crystal  system  method  remark  ⁷¹Ga QCC (C_Q) [MHz]
amorphous InGaZnO4 of low density (5.53 g/cm³)  Ga atom (bonded to 4 O; 3.94 Å from the defect) at an O vacancy holding one H (charge +1; as H on metal; the missing O was bonded to 1 Ga and 3 Zn; nearest metals Ga at 1.9 Å, Zn at 2.1 Å, Zn at 2.7 Å, Zn at 3.3 Å and Zn at 3.4 Å)  LAK on r2SCAN geometries  such values missed their lab check; a learned potential made the glass  17.6
amorphous Ga2O3  Ga atom (bonded to 5 O; 3.97 Å from the defect) at an O vacancy holding two H (charge 0; as two H on metals; the missing O was bonded to 4 Ga; nearest metals Ga at 1.8 Å, Ga at 2.1 Å, Ga at 2.2 Å, Ga at 2.3 Å and Ga at 3.2 Å)  HSE06 on r2SCAN geometries  such values missed their lab check; a learned potential made the glass  15.4